Computed values

[DFT (PBEsol)] Hf0.5Zr0.5O2 in the tetragonal P42/nmc structure with La replacing 6.25% of the cations, charge-balanced by vacancies on 1.56% of the O sites, lattice-matched to the polar phase's (111) plane under -3% biaxial strain, own minimum-energy orientation, cation disorder from a single Hf15Zr15La2O63 SQS (remark: not checked against measurements; the tetragonal cell is distorted, and is tetragonal only on average): ε_∞ (mean) = 5.11
[r²SCAN+rVV10] ZrO2 in the tetragonal P42/nmc structure with Co replacing 9.38% of the cations, charge-balanced by vacancies on 4.69% of the O sites, stress-free, Zr29Co3O61 SQS supercell, one configuration (remark: not checked against measurements): ε_∞ (mean) = 5.06
[r²SCAN+rVV10] tetragonal (P42/nmc) ZrO2 with Ba on 3.12% of the cation sites and compensating vacancies on 1.56% of the O sites, clamped to the polar phase's (001) plane at -2% biaxial strain, in its own lowest orientation, one quasi-random Zr31BaO63 cell (remark: not checked against measurements): ε_∞ (mean) = 5.06
[r²SCAN+rVV10] ZrO2 in the tetragonal P42/nmc structure with Sc replacing 12.5% of the cations, charge-balanced by vacancies on 3.12% of the O sites, stress-free, Zr28Sc4O62 SQS supercell, one configuration (remark: not checked against measurements): ε_∞ (mean) = 5.02
[r2SCAN meta-GGA] Hf0.5Zr0.5O2 in the tetragonal P42/nmc structure with Mg replacing 3.12% of the cations, charge-balanced by vacancies on 1.56% of the O sites, lattice-matched to the polar phase's (001) plane under -3% biaxial strain, own minimum-energy orientation, cation disorder from a single Zr16Hf15MgO63 SQS (remark: not checked against measurements): ε_∞ (mean) = 4.84
[DFT-LDA] tetragonal (P42/nmc) HfO2 with Sc on 6.25% of the cation sites and compensating vacancies on 1.56% of the O sites, clamped to the polar phase's (111) plane at +3% biaxial strain, in its own lowest orientation, one quasi-random Hf30Sc2O63 cell (remark: not checked against measurements; the tetragonal cell is distorted, and is tetragonal only on average): ε_∞ (mean) = 5.06
[DFT-LDA] Hf0.5Zr0.5O2, tetragonal, S.G. P42/nmc, 3.12% of cation sites occupied by Ce, stress-free, Zr16Hf15CeO64 SQS supercell, one configuration (remark: not checked against measurements): ε_∞ (mean) = 5.50
[HSE06 hybrid DFT] Pca2₁ HfO2 with Ce on 12.5% of cation sites, the dopants filling neighbouring cation planes one after another along b, supercell of Hf28Ce4O64, σ_ij = 0 for all components (remark: not checked against measurements): ε_∞ (mean) = 4.57
[r2SCAN meta-GGA] P42/nmc tetragonal Hf0.5Zr0.5O2 containing 12.5% yttrium and 12.5% niobium on the metal sites, stress-free, Hf12Zr12Y4Nb4O64 SQS supercell, one configuration (remark: not checked against measurements): ε_∞ (mean) = 4.92
[r²SCAN+rVV10] ZrO2 in the tetragonal P42/nmc structure with Lu replacing 18.8% of the cations, charge-balanced by vacancies on 4.69% of the O sites, stress-free, Zr26Lu6O61 SQS supercell, one configuration (remark: not checked against measurements; nearer to cubic than to tetragonal): ε_∞ (mean) = 4.88
[r2SCAN meta-GGA] Al-W co-doped m-ZrO2 (P21/c), 12.5 cat% Al and 6.25 cat% W, stress-free, Zr26Al4W2O64 SQS supercell, one configuration (remark: not checked against measurements): ε_∞ (mean) = 4.77
[DFT (PBEsol)] Al-Nb co-doped m-HfO2 (P21/c), 12.5 cat% Al and 12.5 cat% Nb, stress-free, Hf24Al4Nb4O64 SQS supercell, one configuration (remark: not checked against measurements): ε_∞ (mean) = 5.08